DFT results

We ran DFT (r2SCAN) on ScMgZrRu (space group #99) and found that its electric field gradient V$_{zz}$ at Sc is 1.15 ×10²¹ V/m², its EFG asymmetry (Sc) is 0.00, its magnitude of the Sc quadrupole coupling constant is 6.12 MHz, its maximum scandium nuclear quadrupole resonance (NQR) frequency is 1.31 MHz, its electric field gradient V$_{zz}$ at Mg is 0.45 ×10²¹ V/m² and its EFG asymmetry (Mg) is 0.00.

We ran DFT (r2SCAN) on LaHfN$_{2}$ (space group #166) and found that its electric field gradient V$_{zz}$ at La is -24.1 ×10²¹ V/m², its EFG asymmetry (La) is 0.00, its magnitude of the La quadrupole coupling constant is 120 MHz, its maximum lanthanum nuclear quadrupole resonance (NQR) frequency is 25.7 MHz, its electric field gradient V$_{zz}$ at Hf is 7.97 ×10²¹ V/m² and its EFG asymmetry (Hf) is 0.00.

When ordered Cs$_{0.5}$Rb$_{0.5}$HgF$_{4}$ (space group #82) is calculated with DFT (r2SCAN), the electric field gradient V$_{zz}$ at Cs is -4.73 ×10²¹ V/m², the EFG asymmetry (Cs) is 0.00, the magnitude of the Cs quadrupole coupling constant is 0.392 MHz, the maximum cesium nuclear quadrupole resonance (NQR) frequency is 0.084 MHz, the electric field gradient V$_{zz}$ at Rb is -2.40 ×10²¹ V/m² and the EFG asymmetry (Rb) is 0.00.

We ran r²SCAN+rVV10 on C$_{19}$H$_{12}$BrN (space group #2) and found that its electric field gradient V$_{zz}$ at N is -9.61 ×10²¹ V/m², its EFG asymmetry (N) is 0.20, its magnitude of the N quadrupole coupling constant is 4.75 MHz, its maximum nitrogen nuclear quadrupole resonance (NQR) frequency is 3.80 MHz, its electric field gradient V$_{zz}$ at Br is 72.6 ×10²¹ V/m² and its EFG asymmetry (Br) is 0.09.

When In$_{2}$TiF$_{8}$ (space group #12) is calculated with r²SCAN+U+rVV10, the electric field gradient V$_{zz}$ at In is -26.0 ×10²¹ V/m², the EFG asymmetry (In) is 0.50, the magnitude of the In quadrupole coupling constant is 485 MHz, the maximum indium nuclear quadrupole resonance (NQR) frequency is 79.1 MHz, the electric field gradient V$_{zz}$ at Ti is -5.28 ×10²¹ V/m² and the EFG asymmetry (Ti) is 0.10.

When Zr$_{3}$NbRu$_{4}$ (space group #47) is calculated with DFT (r2SCAN), the electric field gradient V$_{zz}$ at Nb is 0.90 ×10²¹ V/m², the EFG asymmetry (Nb) is 0.38, the magnitude of the Nb quadrupole coupling constant is 6.93 MHz and the maximum niobium nuclear quadrupole resonance (NQR) frequency is 1.14 MHz.

We ran DFT (r2SCAN) on Na$_{3}$Lu(CO$_{3}$)$_{3}$ (space group #40) and found that its electric field gradient V$_{zz}$ at Lu is -5.20 ×10²¹ V/m², its EFG asymmetry (Lu) is 0.61, its magnitude of the Lu quadrupole coupling constant is 439 MHz and its maximum lutetium nuclear quadrupole resonance (NQR) frequency is 90.3 MHz.

We ran DFT (r2SCAN) on CuGaO2 (space group Pna21) and found that its electric field gradient V$_{zz}$ at Cu is -5.88 ×10²¹ V/m², its EFG asymmetry (Cu) is 0.97, its magnitude of the Cu quadrupole coupling constant is 31.3 MHz, its maximum copper nuclear quadrupole resonance (NQR) frequency is 17.9 MHz, its electric field gradient V$_{zz}$ at Ga is -0.70 ×10²¹ V/m² and its EFG asymmetry (Ga) is 0.50.

When RbCuUTe$_{3}$ (space group #63) is calculated with r²SCAN+rVV10, the electric field gradient V$_{zz}$ at Rb is -0.98 ×10²¹ V/m², the EFG asymmetry (Rb) is 0.41, the magnitude of the Rb quadrupole coupling constant is 3.16 MHz, the maximum rubidium nuclear quadrupole resonance (NQR) frequency is 1.62 MHz, the electric field gradient V$_{zz}$ at Cu is -0.45 ×10²¹ V/m² and the EFG asymmetry (Cu) is 0.03.

We ran DFT (r2SCAN) on SrLa2Ru (space group R-3m) and found that its electric field gradient V$_{zz}$ at Sr is 0.98 ×10²¹ V/m², its EFG asymmetry (Sr) is 0.00, its magnitude of the Sr quadrupole coupling constant is 7.23 MHz, its maximum strontium nuclear quadrupole resonance (NQR) frequency is 1.20 MHz, its electric field gradient V$_{zz}$ at La is 3.67 ×10²¹ V/m² and its EFG asymmetry (La) is 0.00.

When Au$_{4}$GeBi$_{2}$ (space group #11) is calculated with DFT (r2SCAN), the electric field gradient V$_{zz}$ at Ge is -1.73 ×10²¹ V/m², the EFG asymmetry (Ge) is 0.86, the magnitude of the Ge quadrupole coupling constant is 8.18 MHz and the maximum germanium nuclear quadrupole resonance (NQR) frequency is 1.28 MHz.

When AgAl$_{3}$As$_{2}$Se$_{2}$ (space group #115) is calculated with DFT (r2SCAN), the electric field gradient V$_{zz}$ at Ag is -5.99 ×10²¹ V/m², the EFG asymmetry (Ag) is 0.00, the electric field gradient V$_{zz}$ at As is 0.29 ×10²¹ V/m², the EFG asymmetry (As) is 0.57, the magnitude of the As quadrupole coupling constant is 2.15 MHz and the maximum arsenic nuclear quadrupole resonance (NQR) frequency is 1.13 MHz.

When PaOAt$_{3}$ (space group #12) is calculated with r²SCAN+rVV10, the electric field gradient V$_{zz}$ at O is 0.43 ×10²¹ V/m², the EFG asymmetry (O) is 0.54, the magnitude of the O quadrupole coupling constant is 0.267 MHz and the maximum oxygen nuclear quadrupole resonance (NQR) frequency is 0.076 MHz.

When K$_{2}$NaLuP$_{2}$ (space group #72) is calculated with r²SCAN+rVV10, the electric field gradient V$_{zz}$ at K is -0.74 ×10²¹ V/m², the EFG asymmetry (K) is 0.42, the magnitude of the K quadrupole coupling constant is 1.08 MHz, the maximum potassium nuclear quadrupole resonance (NQR) frequency is 0.557 MHz, the electric field gradient V$_{zz}$ at Na is 0.88 ×10²¹ V/m² and the EFG asymmetry (Na) is 0.98.

We ran r²SCAN+rVV10 on NaAgRuBr$_{6}$ (space group #163) and found that its electric field gradient V$_{zz}$ at Ru is 18.0 ×10²¹ V/m², its EFG asymmetry (Ru) is 0.08, its magnitude of the Ru quadrupole coupling constant is 200 MHz, its maximum ruthenium nuclear quadrupole resonance (NQR) frequency is 59.8 MHz, its electric field gradient V$_{zz}$ at Br is 38.6 ×10²¹ V/m² and its EFG asymmetry (Br) is 0.43.

When Cu$_{3}$Mg$_{2}$SbO$_{6}$ (space group #167) is calculated with DFT (r2SCAN), the electric field gradient V$_{zz}$ at O is 7.27 ×10²¹ V/m², the EFG asymmetry (O) is 0.70, the magnitude of the O quadrupole coupling constant is 4.50 MHz and the maximum oxygen nuclear quadrupole resonance (NQR) frequency is 1.25 MHz.

We ran DFT (r2SCAN) on RbMnRuAs$_{2}$ (space group #119) and found that its electric field gradient V$_{zz}$ at As is 3.59 ×10²¹ V/m², its EFG asymmetry (As) is 0.64, its magnitude of the As quadrupole coupling constant is 27.0 MHz and its maximum arsenic nuclear quadrupole resonance (NQR) frequency is 14.4 MHz.

When Sc6Ag3Zn (space group P21/m) is calculated with DFT (r2SCAN), the electric field gradient V$_{zz}$ at Zn is 2.61 ×10²¹ V/m², the EFG asymmetry (Zn) is 0.55, the magnitude of the Zn quadrupole coupling constant is 7.71 MHz and the maximum zinc nuclear quadrupole resonance (NQR) frequency is 2.20 MHz.

When Mg$_{2}$PdBi (space group #51) is calculated with DFT (r2SCAN), the electric field gradient V$_{zz}$ at Pd is -2.58 ×10²¹ V/m², the EFG asymmetry (Pd) is 0.55, the magnitude of the Pd quadrupole coupling constant is 41.1 MHz, the maximum palladium nuclear quadrupole resonance (NQR) frequency is 11.7 MHz, the electric field gradient V$_{zz}$ at Bi is 35.2 ×10²¹ V/m² and the EFG asymmetry (Bi) is 0.97.

We ran DFT (r2SCAN) on YMnPd$_{6}$ (space group #123) and found that its electric field gradient V$_{zz}$ at Y is -0.50 ×10²¹ V/m², its EFG asymmetry (Y) is 0.00, its electric field gradient V$_{zz}$ at Mn is -0.38 ×10²¹ V/m², its EFG asymmetry (Mn) is 0.00, its magnitude of the Mn quadrupole coupling constant is 3.04 MHz and its maximum manganese nuclear quadrupole resonance (NQR) frequency is 0.912 MHz.

When Y2HfAlN (space group P4/mmm) is calculated with DFT (r2SCAN), the electric field gradient V$_{zz}$ at Al is -1.18 ×10²¹ V/m², the EFG asymmetry (Al) is 0.00, the magnitude of the Al quadrupole coupling constant is 4.19 MHz, the maximum aluminum nuclear quadrupole resonance (NQR) frequency is 1.26 MHz, the electric field gradient V$_{zz}$ at N is -1.71 ×10²¹ V/m² and the EFG asymmetry (N) is 0.00.

When Na2AuZn3 (space group R-3m) is calculated with DFT (r2SCAN), the electric field gradient V$_{zz}$ at Na is 0.09 ×10²¹ V/m², the EFG asymmetry (Na) is 0.00, the magnitude of the Na quadrupole coupling constant is 0.222 MHz, the maximum sodium nuclear quadrupole resonance (NQR) frequency is 0.111 MHz, the electric field gradient V$_{zz}$ at Zn is -4.01 ×10²¹ V/m² and the EFG asymmetry (Zn) is 0.39.

When Ca3AlP3 (space group P-1) is calculated with r²SCAN+rVV10, the electric field gradient V$_{zz}$ at Al is -1.81 ×10²¹ V/m², the EFG asymmetry (Al) is 0.75, the magnitude of the Al quadrupole coupling constant is 6.42 MHz and the maximum aluminum nuclear quadrupole resonance (NQR) frequency is 1.77 MHz.

When BaPtBi$_{2}$ (space group #63) is calculated with r²SCAN+rVV10, the electric field gradient V$_{zz}$ at Ba is -0.45 ×10²¹ V/m², the EFG asymmetry (Ba) is 0.93, the magnitude of the Ba quadrupole coupling constant is 2.55 MHz and the maximum barium nuclear quadrupole resonance (NQR) frequency is 1.45 MHz.